* gaseous Ti(OiPr)2⁺, doublet, cation of: diisopropoxotitanium: ωB97X-D3(BJ) zero-point energy correction 5.381 eV
* gaseous WCl5(OiPr)⁻, doublet, anion of: pentachloro(isopropoxo)tungsten: ωB97X-D3(BJ) zero-point energy correction 2.868 eV
* gaseous HfCl(NMe2)3, name: chlorotris(dimethylamido)hafnium: ωB97X-D3(BJ) zero-point energy correction 6.723 eV
* gaseous WF3Cl2⁻, triplet, anion of: dichlorotrifluorotungsten: ωB97X-D3(BJ) zero-point energy correction 0.229 eV, lowest harmonic vibrational frequency 100 cm-1, harmonic wavenumber of the highest-frequency mode 658 cm-1
* gaseous Mo(PMe3)⁻, sextet, anion of: (trimethylphosphine)molybdenum: ωB97X-D3(BJ) zero-point energy correction 3.099 eV
* gaseous MoO2(OMe)⁺, singlet, cation of: methoxodioxomolybdenum: ωB97X-D3(BJ) zero-point energy correction 1.329 eV, lowest harmonic vibrational frequency 33 cm-1, harmonic wavenumber of the highest-frequency mode 3203 cm-1
* gaseous SiH3(SMe)⁺, doublet, cation of: (methanethiolato)silane: ωB97X-D3(BJ) zero-point energy correction 1.719 eV
* gaseous Ni(NMe2), name: (dimethylamido)nickel: ωB97X-D3(BJ) zero-point energy correction 2.213 eV
* gaseous GaCl2(OSiH3)⁻, doublet, anion of: dichloro(siloxo)gallium: ωB97X-D3(BJ) zero-point energy correction 0.856 eV, lowest harmonic vibrational frequency 30 cm-1, harmonic wavenumber of the highest-frequency mode 2200 cm-1
* gaseous c-C6H12⁺, doublet, cation of: cyclohexane: ωB97X-D3(BJ) zero-point energy correction 4.454 eV
* gaseous SiH(NSi2H6)⁺, doublet, cation of: (disilylamido)hydridosilicon: ωB97X-D3(BJ) zero-point energy correction 1.780 eV
* gaseous Mg(NH2)⁻, singlet, anion of: amidomagnesium: ωB97X-D3(BJ) zero-point energy correction 0.604 eV